Computed values

Crystal, Space group, Case, Method, Remark, Result
Sc2TaNbN4O2, Amm2, -, r²SCAN+rVV10, -, hole conductivity effective mass (directional harmonic mean) 0.596 m₀
copper(I) sulfate, #70, -, vdW-DF2, doubtful, hole conductivity effective mass (directional harmonic mean) 3.613 m₀
Lu2TaNbO8, P2, -, TPSS, -, hole conductivity effective mass (directional harmonic mean) 1.713 m₀
Mg₃Hg₃SeS₅, #157, -, DFT (LDA), -, hole conductivity effective mass (directional harmonic mean) 0.197 m₀
Na₂BrF, #123, -, DFT-PBE, doubtful, hole conductivity effective mass (directional harmonic mean) 1.609 m₀
WMoTe4, Pmma, "sheet, 2 layers", vdW-DF2, -, hole conductivity effective mass (directional harmonic mean) 1.819 m₀
WSSe, #164, -, PBE+D3(BJ), -, hole conductivity effective mass (directional harmonic mean) 0.748 m₀
Ga₄Te₅S, #1, -, DFT-PBE, -, hole conductivity effective mass (directional harmonic mean) 0.671 m₀; Voigt–Reuss–Hill shear modulus 14.51 GPa; Young's modulus (Voigt–Reuss–Hill average) 35.53 GPa; maximum zone-centre vibrational frequency of the computational cell 276.8 cm-1; mixing enthalpy with respect to Cc Ga₂S₃ and Cc Ga₂Te₃ 21.63 meV per atom; Poisson's ratio (Voigt–Reuss–Hill average) 0.224
hafnium germanate, #13, -, PW91, doubtful, hole conductivity effective mass (directional harmonic mean) 2.704 m₀
Sr₂HfSnO₆ (strontium hafnium tin oxide), #87, -, DFT-PBEsol, doubtful, hole conductivity effective mass (directional harmonic mean) 2.093 m₀
Mg₃P₂O₈, #166, -, DFT-PBEsol, doubtful, hole conductivity effective mass (directional harmonic mean) 2.338 m₀
GeSiO₄, #4, -, BLYP, -, hole conductivity effective mass (directional harmonic mean) 2.916 m₀
Sr₂HfTiO₆ (strontium hafnium titanium oxide), #87, -, DFT (r2SCAN), doubtful, hole conductivity effective mass (directional harmonic mean) 1.862 m₀
GaAl₂InO₆ (gallium aluminum indium oxide), #6, -, DFT-PBEsol, doubtful, hole conductivity effective mass (directional harmonic mean) 2.063 m₀
Ga4AlP2As3, Cm, -, DFT (r2SCAN), -, hole conductivity effective mass (directional harmonic mean) 0.214 m₀
InAlS₃ (indium aluminum sulfide), #161, -, DFT-PBE, -, hole conductivity effective mass (directional harmonic mean) 0.669 m₀